| crystal | symmetry | case | method | remark | result |
|---|---|---|---|---|---|
| ErHCl | - | atomically thin sheet | MS1 | - | magnetic moment per atom 0.9 μB/atom |
| InGaP2 | No. 65 | 1 + 1 superlattice | DFT-r2SCAN | - | orientationally averaged effective hole mass (harmonic average) 0.255 m_e |
| KRbCu2C4 | No. 123 | 2 + 2 superlattice | DFT-r2SCAN | - | orientationally averaged effective hole mass (harmonic average) 1.009 m_e |
| HfTiFe8Zn2 | No. 115 | 2 + 2 superlattice | DFT-r2SCAN | doubtful: differences from other cells or methods may come from unequal k-meshes, smearings or other settings | magnetic moment per atom 1.1 μB/atom |
| Ca2LaGeN | P4/mmm | - | SevenNet-0 (machine-learned potential) | - | Hill shear modulus 34.51 GPa; Young's modulus (Voigt–Reuss–Hill average) 86.20 GPa; C11 96.11 GPa; C12 26.14 GPa; C13 37.80 GPa; C33 127.6 GPa |
| Ta5V5Cu2 | Pmmm | 1 + 1 superlattice | DFT (LDA) | - | N(E) within ~0.4 eV of E_F 1.232 states/eV per atom |
| Mg2Cd2CoCu3 | No. 123 | 2 + 2 superlattice | DFT-r2SCAN | doubtful: differences from other cells or methods may come from unequal k-meshes, smearings or other settings | highest spin moment of any atom 1.734 μB |
| delafossite AgScO2 | No. 166 | - | HSE06+BSE | - | E_b (lowest direct exciton) 0.341 eV; photon energy of the first optically allowed exciton resonance 3.898 eV; index of refraction at 589 nm (excitons included) 2.451 |
| ScSe2 | P4/nmm | - | DFT-r2SCAN | - | V/N 20 Å³/atom |
| Fe4PtNi | No. 191 | - | EAM (force field) | - | highest Γ-point phonon frequency of the simulation cell 323.5 cm-1 |
| La2Ir2AlGa2 | No. 8 | - | HSE12s | - | computed electronic band gap 0.0 eV |
| LuOBr | - | sheet, two layers, parallel, Br over Br | rVV10 | - | ionization potential (IP) 7.1 eV |
| La2TeSO2 | No. 12 | 4 + 4 superlattice | SevenNet-l3i5 (machine-learned potential) | - | V/N 22 Å³/atom |
| MnCo2 | No. 227 | - | DFT-PBEsol | - | magnetic moment per atom 2.2 μB/atom |
| Cs2MnCdBr6 | No. 164 | 1 + 1 superlattice | DFT-r2SCAN | - | V/N 34 Å³/atom |
| Zn4S2TeSe | No. 17 | 2 + 2 superlattice | PET-OMat-S (machine-learned potential) | - | Hill shear modulus 27.95 GPa; Young's modulus (Voigt–Reuss–Hill average) 72.10 GPa; Poisson's ratio ν_H in the Hill approximation 0.290; longitudinal wave speed c_L in a polycrystal 4.450 km/s; transverse acoustic velocity v_T in polycrystalline form 2.421 km/s; Debye temperature from elastic wave velocities 282.1 K |
| SrAuP | No. 119 | - | optPBE-vdW | doubtful: it includes the strain energy of another functional's geometry | heat of formation -0.9 eV per atom |
| LaCo | No. 194 | - | DFT-r2SCAN | - | N(E) within ~0.4 eV of E_F 0.603 states/eV per atom; spin polarization around the Fermi energy 11.80 %; highest spin moment of any atom 1.088 μB |
| Li2Cd2Ag | No. 83 | 1 + 1 superlattice | DFT-r2SCAN | - | N(E) within ~0.4 eV of E_F 0.301 states/eV per atom |
| Hf6SnGeN2 | No. 12 | 2 + 2 superlattice | DFT-r2SCAN | - | crystal density 12.82 g/cm3; ⟨d_NN⟩ 2.360 Å; unit-cell edge length a 11.30 Å; lattice parameter b 3.409 Å; c lattice constant 17.35 Å; β (conventional cell) 90.11 ° |
| OsN2 | No. 58 | - | DFT-PBEsol | - | V/N 9 Å³/atom |
| Ga2AlBP3Sb | No. 156 | 1 + 1 superlattice | DFT-HSE06 | doubtful: it includes the strain energy of another functional's geometry | heat of formation -0.1 eV per atom |
| AlGaTe2 | No. 129 | 4 + 4 superlattice | DFT-HSE06 | - | N(E) within ~0.4 eV of E_F 0.385 states/eV per atom |
| C15 ZrV2 | No. 227 | - | DFT (LDA) | - | N(E) within ~0.4 eV of E_F 1.649 states/eV per atom |
| SnGeSeTe | R3m | - | PBEsol0 | - | computed electronic band gap 1.2 eV |
| AlB2-type YB2 | - | - | DFT-HSE06 | - | heat of formation -0.6 eV per atom |
| WPt2Co | No. 40 | - | optPBE-vdW | - | magnetic moment per atom 0.2 μB/atom |
| Ta5VPd2 | No. 115 | - | rMS-RPBEl | - | magnetic moment per atom 0.1 μB/atom |
| MgHfNbC | No. 13 | 2 + 2 superlattice | DFT-PBEsol | - | heat of formation -0.4 eV per atom |
| Sc2Ti2GaGe | P4mm | 1 + 1 superlattice | rSCAN | - | power reflection coefficient at 589 nm 50.43 %; 589 nm refractive index 3.087; imaginary refractive index (589 nm) 2.865; 193 nm refractive index 1.935; imaginary refractive index (193 nm) 2.316 |
| Ru3AsP | P3m1 | 3 + 3 superlattice | DFT-PBEsol | - | V/N 14 Å³/atom |
| CaUSi4 | No. 119 | 1 + 1 superlattice | DFT-PBEsol | - | N(E) within ~0.4 eV of E_F 1.166 states/eV per atom; spin polarization around the Fermi energy 36.90 %; Hill shear modulus 52.48 GPa; Young's modulus (Voigt–Reuss–Hill average) 133.3 GPa; highest Γ-point phonon frequency of the simulation cell 462.9 cm-1; highest spin moment of any atom 1.634 μB |